A Cu-for-Cr substitution in CrSnO2 (No. 194) (substituted fraction x = 1/8) was studied in PBEsol+DMFT, where its maximum PM-phase persistent d-shell moment equals 2.941 μ_B and its largest instantaneous d-shell magnetic moment equals 3.083 μ_B. Within HISS+SOC, Sr5O4 (No. 87) (remark: doubtful) is found to have an electron band mass of 0.68 m_e. Within vdW-DF3-opt1, Rb6Tl3As2P (C2) is found to have an E_form of -0.3 eV per atom. Within LAK, AgGaSeS (No. 7) (remark: doubtful: it includes the strain energy of another functional's geometry) is found to have an enthalpy of mixing ΔH_mix from the Pna21 end members AgGaS2 and AgGaSe2 of 4.932 meV per atom. the (001) CsAlSe2 surface (No. 15) (film 5.5 angstroms in thickness) was studied in rSCAN (remark: doubtful: it includes the strain energy of another functional's geometry), where its surface energy equals 0.4 J/m2. the (100) ordered PtGe0.5Sn0.5 surface (No. 59) (film 7.9 angstroms in thickness) was studied in r2SCAN meta-GGA (remark: doubtful), where its average DOS within approximately ±0.2 eV of the Fermi level equals 0.457 states/eV per atom. Cd4Hg3ZnS8 (Pm) was studied in MS-PBEl (remark: doubtful: it includes the strain energy of another functional's geometry), where its E_form equals -0.4 eV per atom. Within HISS, the (010) ordered ZnSe0.5Te0.5 surface (No. 8) (film 6.2 angstroms in thickness) is found to have an EA of 3.3 eV. Within PBEsol0, an Au-for-Mo substitution (6-fold site) in beta′-molybdenum trioxide (No. 14) (substituted fraction x = 1/8) is found to have a computed max. energy gap near EF of 2.653 eV, a computed occupied-unoccupied gap of 2.653 eV, a total magnetic moment per cell of 1 μ_B and a largest single-site spin moment (m_max) of 0.852 μ_B. Measurements on undoped MoO3 (α, orthorhombic) find a band gap of 3.0 eV (bulk, approximate value). Within PBEsol+SOC, IrRhCoAl3 (P4mm) is found to have a magnetic moment of 0.0 μB/atom. Within TASK, La substituting for Sr (15-fold site) in Sr3PtSn3 (P-1) (1 in 12) (remark: doubtful: the average over energy may be far from the value at the Fermi level itself, and can even change the other way) is found to have an average DOS within approximately ±0.4 eV of the Fermi level of 0.332 states/eV per atom. Within HSE06 hybrid DFT, the (001) Pt4Cu5 surface (No. 139) (film 7.6 angstroms in thickness) (remark: doubtful: it includes the strain energy of another functional's geometry) is found to have a surface energy of 1.8 J/m2. ordered Sn0.75Si0.25O2 (No. 115) was studied in rigid-ion Morse (force field), where its highest Gamma-point phonon wavenumber of the calculated cell equals 984.1 1/cm. Within HSE06 hybrid DFT, Na4Zn2TiSnS2Se6 (No. 8) is found to have a computed Eg of 1.6 eV. A neutral Al vacancy (next to 4 P) in Al4NP3 (Amm2) (32-atom cell, from the pure elements) was studied in DFT (PBEsol), where its formation energy equals 3.5 eV. Within N12, the (100) Zr2Al3 surface (No. 43) (film 9.6 angstroms in thickness) is found to have an average DOS within approximately ±0.2 eV of the Fermi level of 0.739 states/eV per atom. TiB (Pnma) was studied in optB86b-vdW, where its average DOS within approximately ±0.4 eV of the Fermi level equals 0.556 states/eV per atom. BaSrMgAs2 (No. 36) was studied in r2SCAN meta-GGA, where its hole eff. mass (directional harmonic avg.) equals 0.492 m_e. The (110) surface of SrSbS2I (P21/m) (8.4 Å film) was studied in HISS (remark: doubtful: the cells may differ in a second way, such as a distortion that only some of them made, so their differences needn't come from the stated change), where its computed min. direct gap equals 3.332 eV. The (100) surface of URh2Ge2 (P4/nmm) (4.1 Å film) was studied in mBEEF (remark: not the ground state), where its magnetic moment equals 0.4 μB/atom. An Ag-for-Mg substitution in MgNiIn5 (No. 123) (substituted fraction x = 1/4) was studied in WC, where its energy of substitution equals 0.6 eV. Within N12, a neutral Pd vacancy (site 2 of 5) in Pd12Ag3Cu (P4/mmm) (32-atom cell, from the pure elements) (remark: doubtful: it includes the strain energy of another functional's geometry) is found to have a formation energy of 1.5 eV. A Co-for-Pd substitution in PdSn5 (No. 69) (substituted fraction x = 1/4) was studied in DFT (PBEsol), where its average DOS within approximately ±0.4 eV of the Fermi level equals 0.493 states/eV per atom. Within DFT-LDA, Ca3SiN3 (No. 148) is found to have a computed Eg of 0.5 eV. the (010) MgRh3In2 surface (No. 65) (film 6.7 angstroms in thickness) was studied in r2SCAN meta-GGA, where its mean NN distance equals 2.695 Å, its film thickness measured between the outermost atomic centers equals 4.839 Å and its smallest interatomic separation equals 2.639 Å. Within HSE12s, the (100) MnPt7Si2 surface (No. 139) (film 3.9 angstroms in thickness) (remark: not the ground state) is found to have a magnetic moment of 0.5 μB/atom. Within r2SCAN meta-GGA, a neutral N interstitial defect in Ti4C3O (No. 166) (32 atoms per supercell) is found to have an average DOS within approximately ±0.4 eV of the Fermi level of 0.314 states/eV per atom. Within DFT (PBEsol), a neutral Fe vacancy in Ba3TiFe2O9 (P-3m1) (30-atom cell, from the pure elements) is found to have a formation energy of 5.1 eV. The (100) surface of CdZnS2 (Pmn21) (7.9 Å film) was studied in DFT (PBEsol), where its E_vac − E_VBM equals 6.1 eV. Within PBEsol+U+SOC, DyRh2Si2 (I4/mmm) is found to have a magnetic moment of 1.0 μB/atom. Sc4Hf3ZrIr4Co4 (P-43m) was studied in PET-OMat-S (machine-learned potential), where its bulk modulus K equals 153 GPa. Within DFT-LDA, a neutral Ag vacancy defect in AuAg2 (No. 139) (27-atom cell, Au-rich growth conditions) (remark: doubtful: it includes the strain energy of another functional's geometry) is found to have a formation energy of 1.4 eV.